{"compound": "trigonal Mg₂CdZnO₄", "space_group": "#156", "method": "PBEsol", "remark": "without LO-TO splitting", "top zone-centre optical mode [cm^-1]": 615}
{"compound": "tetragonal BaAu₂Sn₂", "space_group": "#139", "system": "under +4.5% shear between [110] and [001]", "method": "optB88-vdW", "density of states within about 0.2 eV of the Fermi energy [states/eV per atom]": 0.488, "strain-induced change in total energy [meV per atom]": 3.970, "τ [GPa]": 1.075}
{"compound": "CuPd2Sn", "space_group": "Fm-3m", "method": "WC", "density of states within about 0.2 eV of the Fermi energy [states/eV per atom]": 0.390, "mean magnitude of the group velocity on the Fermi surface [10⁵ m/s]": 9.031}
{"compound": "Ir4Sb3AsSe4", "space_group": "R3", "method": "r2SCAN", "orientationally averaged electronic relative permittivity εr,∞": 15.91, "n_avg (long-wavelength limit, mean over directions)": 3.989}
{"compound": "orthorhombic HfZrPd₃Ag", "space_group": "#44", "method": "AM05", "E_form [eV atom⁻¹]": -0.66}
{"compound": "NiCu3Ag2", "space_group": "P-3m1", "method": "r2SCAN", "a-axis lattice constant [Å]": 2.691, "c-axis length [Å]": 12.77, "mass density [g/cm^3]": 9.641, "mean nearest-neighbour distance [Å]": 2.578, "shortest Ag nearest-neighbour distance [Å]": 2.691, "maximum distance from Ag to its first-shell neighbors [Å]": 2.727}
{"compound": "Ti3As4", "space_group": "I-43d", "method": "SG4", "density of states within about 0.4 eV of the Fermi energy [states/eV per atom]": 0.484}
{"compound": "W2TiCr3", "space_group": "Amm2", "method": "r2SCAN", "mass density [g/cm^3]": 11.64, "mean nearest-neighbour distance [Å]": 2.563, "a-axis lattice constant [Å]": 4.245, "b-axis lattice constant [Å]": 4.243, "c-axis length [Å]": 9.051, "average of the 14 shortest interatomic distances from the Ti site [Å]": 2.780}